Q: What does PBEsol + spin-orbit coupling give for PdSbTe in P213?
A: The resistivity ρ at 300 K is 30.0 μΩ-cm.

Q: What does DFT (r2SCAN) give for yttrium zinc silicide (YZn3Si) in No. 107?
A: The resistivity ρ at 300 K is 14.0 μΩ-cm.

Task: estimate the DFT (r2SCAN) result for IrAuSn2 in P-3m1.
Answer: resistivity ρ at 300 K 13.0 μΩ-cm

Task: estimate the DFT (r2SCAN) result for Ca2Pt2Cd intermetallic in No. 71.
Answer: resistivity ρ at 300 K 11.0 μΩ-cm

Q: What does PBEsol + spin-orbit coupling give for Mg2PtAg intermetallic in No. 225?
A: The resistivity ρ at 300 K is 5.5 μΩ-cm.

Task: estimate the DFT (r2SCAN) result for MgTiRh intermetallic in No. 129.
Answer: resistivity ρ at 300 K 26.0 μΩ-cm

In the lab, Co2CuS4 (Fd-3m) shows a resistivity of 400 μΩ cm (spinel, 300 K, p-type metal).
Q: What does DFT (r2SCAN) give for carrollite (Co2CuS4)?
A: The resistivity ρ at 300 K is 93.0 μΩ-cm.

Task: estimate the DFT (r2SCAN) result for S3TeY4 in No. 194.
Answer: resistivity ρ at 300 K 62.0 μΩ-cm